Calculated properties

| formula | symmetry | theory | result | measured |
|---|---|---|---|---|
| CuAu-ordered In0.5Ga0.5Sb | - | DFT-PBE | density 5.353 g/cm³; mean distance to the nearest neighbour 2.753 Å; lattice constant a 4.539 Å; lattice constant c 6.443 Å; mean distance from the Sb site to its 4 nearest neighbours 2.785 Å | - |
| MgCAg3 | #221 | DFT-PBEsol | density 7.617 g/cm³; mean distance to the nearest neighbour 2.318 Å; lattice constant a 4.281 Å; mean distance from the Ag site to its 2 nearest neighbours 2.141 Å | - |
| MnCoP | #189 | DFT-PBE | density 7.103 g/cm³; mean distance to the nearest neighbour 2.274 Å; lattice constant a 5.841 Å; lattice constant c 3.438 Å; mean distance from the Co site to its 4 nearest neighbours 2.243 Å | - |
| CrMoO6 | #6 | rVV10 | density 4.105 g/cm³; mean distance to the nearest neighbour 1.722 Å; lattice constant a 4.040 Å; lattice constant b 3.583 Å; lattice constant c 7.015 Å; β of the conventional cell 103.6 ° | - |
| Mg4Sb2Se | P4/mmm | DFT (LDA) | density 3.889 g/cm³; mean distance to the nearest neighbour 2.793 Å; lattice constant a 5.670 Å; lattice constant c 5.573 Å; mean distance from the Sb site to its 6 nearest neighbours 2.819 Å | - |
| ordered W0.5Mo0.5B2 | #186 | DFT-PBEsol | density 9.878 g/cm³; mean distance to the nearest neighbour 1.932 Å | - |
| ZnS (zinc sulphide) | #136 | DFT-PBEsol | density 3.991 g/cm³; mean distance to the nearest neighbour 2.296 Å; lattice constant a 6.523 Å; lattice constant c 3.812 Å; mean distance from the S site to its 4 nearest neighbours 2.327 Å | ZnS (wurtzite 2H, P63mc): density 4.089 g/cm³ (X-ray density) |
| Mn4HgO8 | C2/m | DFT-PBE | density 3.765 g/cm³; mean distance to the nearest neighbour 2.047 Å; lattice constant a 9.946 Å; lattice constant b 5.745 Å; lattice constant c 8.930 Å; β of the conventional cell 108.6 ° | - |
| LaTiTaO6 | #149 | DFT-PBE | density 6.207 g/cm³; mean distance to the nearest neighbour 2.035 Å; lattice constant a 5.251 Å; lattice constant c 5.195 Å; mean distance from the Ta site to its 6 nearest neighbours 2.000 Å | - |
| ordered GeS0.5Se0.5 | #38 | rVV10 | density 4.638 g/cm³; mean distance to the nearest neighbour 2.478 Å; lattice constant a 4.045 Å; lattice constant b 4.017 Å; lattice constant c 11.29 Å; mean distance from the Ge site to its 5 nearest neighbours 2.777 Å | - |
| ordered Sc0.5Ga0.5N | #166 | DFT-PBEsol | density 5.749 g/cm³; mean distance to the nearest neighbour 2.163 Å; lattice constant a 3.109 Å; lattice constant c 14.77 Å; mean distance from the Ga site to its 6 nearest neighbours 2.150 Å | - |
| TaHfCN | #160 | DFT-PBEsol | density 14.26 g/cm³; mean distance to the nearest neighbour 2.219 Å; lattice constant a 3.163 Å; lattice constant c 15.54 Å; mean distance from the Ta site to its 6 nearest neighbours 2.222 Å | - |